Computed values

r²SCAN gives MgSb$_{2}$Sr$_{2}$ in Cmc2$_{1}$ (remark: signs depend on the cell's orientation) a d33 coefficient for second-harmonic generation of -16.4 pm/V, a d32 coefficient for second-harmonic generation of -12.4 pm/V and a d31 coefficient for second-harmonic generation of 9.34 pm/V.
r²SCAN predicts that HgMg$_{2}$S$_{3}$ in Fdd2 (remark: signs depend on the cell's orientation) has a d31 coefficient for second-harmonic generation of 12.3 pm/V, a d32 coefficient for second-harmonic generation of -12.3 pm/V and a d33 coefficient for second-harmonic generation of 0.86 pm/V.
r²SCAN gives Zn2SiS4 in I-42m (remark: signs depend on the cell's orientation) a d14 coefficient for second-harmonic generation of 11.6 pm/V.
r²SCAN gives Sr4O(SeO3)Se2 in Pm (remark: signs depend on the cell's orientation) a d32 coefficient for second-harmonic generation of 6.33 pm/V, a d33 coefficient for second-harmonic generation of 2.94 pm/V, a d11 coefficient for second-harmonic generation of 0.61 pm/V, a d31 coefficient for second-harmonic generation of -0.46 pm/V, a d12 coefficient for second-harmonic generation of 0.45 pm/V and a d13 coefficient for second-harmonic generation of 0.28 pm/V.